DFT results

We ran r²SCAN and PBEsol+U on monoclinic BiRuO<sub>4</sub> (Pc, no. 7) and found that its electronic permittivity is 19.1, its ionic permittivity is 37.4, its refractive index is 4.37, its birefringence is 1.317, its reflectance below the gap is 0.394 and its electronic polarisability is 15.5 Å³ per formula unit.
When monoclinic manganese(II) metaphosphate (C2/c, no. 15) is calculated with r²SCAN+U and HSE06, the electronic permittivity is 2.57, the ionic permittivity is 3.59, the refractive index is 1.60, the birefringence is 0.020, the reflectance below the gap is 0.054 and the electronic polarisability is 9.37 Å³ per formula unit. In experiments on MnP2O6 (amorphous), the refractive index is 1.577 (at 546.06 nm, melt-quenched glass).
We ran DFT-r2SCAN on orthorhombic ScVCo<sub>2</sub>Sb<sub>2</sub> (Pmn2<sub>1</sub>, no. 31) and found that its electronic permittivity is 19.9, its ionic permittivity is 10.9, its refractive index is 4.46, its birefringence is 0.049, its reflectance below the gap is 0.402 and its electronic polarisability is 21.1 Å³ per formula unit.
When orthorhombic PbTi<sub>2</sub>O<sub>5</sub> (Pmmn, no. 59) is calculated with DFT-HSE06, the electronic permittivity is 4.50, the refractive index is 2.12, the birefringence is 0.054, the reflectance below the gap is 0.129 and the electronic polarisability is 14.1 Å³ per formula unit.
When W2MoTe2Se4 (P3m1) is calculated with DFT-HSE06, the electronic permittivity is 12.2, the refractive index is 3.49, the birefringence is 1.528, the reflectance below the gap is 0.308 and the electronic polarisability is 38.8 Å³ per formula unit.
We ran DFT-r2SCAN on CaWO4 (I41/a) and found that its electronic permittivity is 3.60, its ionic permittivity is 6.73, its refractive index is 1.90, its birefringence is 0.012, its reflectance below the gap is 0.096 and its electronic polarisability is 8.65 Å³ per formula unit. Experimentally, it has an electronic permittivity of 3.5 (single crystal, along c), a refractive index of 1.92 (scheelite, at 589 nm, mean index) and a size of the birefringence of 0.016 (scheelite, single crystal, at 589 nm).
We ran DFT-HSE06 on tetragonal Cs<sub>2</sub>CaH<sub>4</sub> (I4/mmm, no. 139) and found that its electronic permittivity is 2.99, its refractive index is 1.73, its birefringence is 0.015, its reflectance below the gap is 0.071 and its electronic polarisability is 15.6 Å³ per formula unit.
When orthorhombic Sr<sub>2</sub>ScInS<sub>5</sub> (Cmc2<sub>1</sub>, no. 36) is calculated with DFT-r2SCAN, the electronic permittivity is 5.60, the ionic permittivity is 10.7, the refractive index is 2.37, the birefringence is 0.072, the reflectance below the gap is 0.165 and the electronic polarisability is 30.8 Å³ per formula unit.
We ran DFT-HSE06 on orthorhombic potassium nickel phosphate (Pna2<sub>1</sub>, no. 33) and found that its electronic permittivity is 2.58, its refractive index is 1.61, its birefringence is 0.053, its reflectance below the gap is 0.054 and its electronic polarisability is 8.08 Å³ per formula unit.
When Y2SeF4 (R-3m) is calculated with DFT-r2SCAN, the electronic permittivity is 4.10, the ionic permittivity is 12.1, the refractive index is 2.02, the birefringence is 0.097, the reflectance below the gap is 0.115 and the electronic polarisability is 12.2 Å³ per formula unit.
When orthorhombic C<sub>4</sub>H<sub>4</sub>AgF<sub>4</sub>N<sub>2</sub>NbO (Cmce, no. 64) is calculated with r²SCAN and r²SCAN+rVV10, the electronic permittivity is 2.92, the ionic permittivity is 4.24, the refractive index is 1.71, the birefringence is 0.119, the reflectance below the gap is 0.068 and the electronic polarisability is 18.7 Å³ per formula unit.
We ran r²SCAN and HSE06 on hexagonal gadolinium trichloride and found that its electronic permittivity is 3.54, its ionic permittivity is 5.65, its refractive index is 1.88, its birefringence is 0.083, its reflectance below the gap is 0.094 and its electronic polarisability is 10.8 Å³ per formula unit.